DFT results

[GW (G0W0@r2SCAN)] hexagonal YGaO3 (P63cm), As substituting for Ga, 1 in 6: calculated widest band gap in the vicinity of the Fermi level = 3.653 eV, calculated ε(lowest unoccupied) − ε(highest occupied) = 3.653 eV
[DFT-HSE06] ordered Ba₀.₈Ca₀.₂Te, (11-20) film, t_film ≈ 10 Å, surface ∥ parent {110}_cubic: electron affinity χ = 2.26 eV
[r2SCAN+D3(BJ)] W4Se5Te3 (P3m1), P substituting for Se (site 3 of 5), 6.67% P (remark: doubtful): net spin magnetisation per cell = 0.440 μ_B, largest on-site spin moment = 0.077 μ_B
[rev-vdW-DF2] SrPdAuGa₂ (No. 67), neutral point defect Pd_Ga (4-fold site), 30-atom cell, μi = μi(pure element) (remark: doubtful: it includes the strain energy of another functional's geometry): E_f = 0.22 eV
[DFT-r2SCAN] AuInBi (No. 186) (remark: without LO-TO splitting): maximum zone-center phonon frequency (no LO-TO splitting) = 122 1/cm
[rVV10] Nb₂AgF₁₂ (No. 2), sheet, 2-layer-thick film: calculated bandgap energy = 0.00 eV
[r2SCAN+D3(BJ)-ATM] BaTa₂O₆ (1 1 0) surface (No. 12), film 14.3 angstroms in thickness: electron affinity χ = 2.18 eV
[DFT-PBEsol] PrZn₃P₃ (No. 194), point defect Sr_Pr, 1 of 6 replaced: density of states within about 0.4 eV of the Fermi energy = 0.718 states/eV per atom, electron spin polarization in an energy window around EF = 90.12 %, net spin magnetisation per cell = 9.282 μ_B, largest on-site spin moment = 1.898 μ_B